Simulation summary

[PBE+D3] Sn4Se5S3 [Cm], +1% uniaxial strain along [100], other dimensions held (remark: doubtful): direction-averaged hole mass m_h (harmonic mean) = 0.744 m0
[AM05] vacancy-ordered double perovskite Rb2SnCl6 [Fm-3m, no. 225], -1.5% uniaxial strain along [110] (remark: doubtful): direction-averaged hole mass m_h (harmonic mean) = 1.617 m0
[LDA] 6R-PbI2: direction-averaged hole mass m_h (harmonic mean) = 0.802 m0
[PBE] Cd2Zn6S5Se3 [P3m1, no. 156]: direction-averaged hole mass m_h (harmonic mean) = 0.397 m0
[PBE+D3(BJ)-ATM] rutile TiO2, -2.4% uniaxial strain along [001], other dimensions held: direction-averaged hole mass m_h (harmonic mean) = 4.395 m0, E(ε) − E(0) = 9.543 meV atom⁻¹, tension-positive uniaxial stress = -12.46 GPa; vs experiment: unstrained TiO2 (anatase, I41/amd): hole mass = 0.8 m_e
[PBEsol] In4Ga3P6As [R3m, no. 160] (remark: doubtful: the gap is so narrow that the bands may be inverted): direction-averaged hole mass m_h (harmonic mean) = 0.143 m0
[PBE] BaPbZr2O6 [Pmm2, no. 25], at 2.5 GPa (remark: doubtful): direction-averaged hole mass m_h (harmonic mean) = 1.681 m0
[r2SCAN] Mg2Cd2Se3Te [P3m1]: direction-averaged hole mass m_h (harmonic mean) = 0.488 m0
[PBE] Hf3SnO8 [Pmm2, no. 25], +2% uniaxial strain along [100], other dimensions held (remark: doubtful): direction-averaged hole mass m_h (harmonic mean) = 1.937 m0
[r2SCAN] SrSeS [Cc] (remark: doubtful): direction-averaged hole mass m_h (harmonic mean) = 1.153 m0
[PBE] YIn2Al2N5 [Cm, no. 8], -1% uniaxial strain along [010]: direction-averaged hole mass m_h (harmonic mean) = 1.392 m0, E(ε) − E(0) = 0.861 meV atom⁻¹, tension-positive uniaxial stress = -1.860 GPa
[r2SCAN] PbZrO3 [P4mm, no. 99]: direction-averaged hole mass m_h (harmonic mean) = 0.592 m0
[GLLB-SC] rock-salt NaBr [Fm-3m, no. 225]: direction-averaged hole mass m_h (harmonic mean) = 1.210 m0
[rev-vdW-DF2] H2TeO3 [P1, no. 1] (remark: doubtful): direction-averaged hole mass m_h (harmonic mean) = 2.428 m0
[LDA] WMoS2Se2 [Pm], -1.5% biaxial strain in the (001) plane: direction-averaged hole mass m_h (harmonic mean) = 0.858 m0
[PBEsol] KBaPbNbO6 [F-43m, no. 216] (remark: doubtful): direction-averaged hole mass m_h (harmonic mean) = 1.414 m0
[WC] Sn2GeSiO8 [Cmmm, no. 65]: direction-averaged hole mass m_h (harmonic mean) = 1.377 m0
[LDA] Cd2SSe [Pm, no. 6]: direction-averaged hole mass m_h (harmonic mean) = 0.194 m0
[r2SCAN+D3(BJ)] BaK2S2 [P-3m1, no. 164] (remark: doubtful): direction-averaged hole mass m_h (harmonic mean) = 2.640 m0
[r2SCAN] MgPb4S3Se2 [Cm, no. 8], +4.5% shear strain between [001] and [010]: direction-averaged hole mass m_h (harmonic mean) = 0.236 m0, E(ε) − E(0) = 6.118 meV atom⁻¹, τ_shear = 1.554 GPa
[PBE] Li2VNbO6 [P4/m] (remark: doubtful): direction-averaged hole mass m_h (harmonic mean) = 1.886 m0
[MS2] Li3Cl2F [I4/mmm] (remark: doubtful): direction-averaged hole mass m_h (harmonic mean) = 1.105 m0
[PBEsol] SnSi4C5 [I-4m2, no. 119], -3% biaxial strain in the (100) plane: direction-averaged hole mass m_h (harmonic mean) = 0.549 m0, E(ε) − E(0) = 33.20 meV atom⁻¹, mean in-plane normal stress in the tension-positive convention = -16.08 GPa
[PBE+D3(BJ)] InAl2P2As [P3m1, no. 156], +2.25% shear strain between [1-100] and [11-20]: direction-averaged hole mass m_h (harmonic mean) = 0.217 m0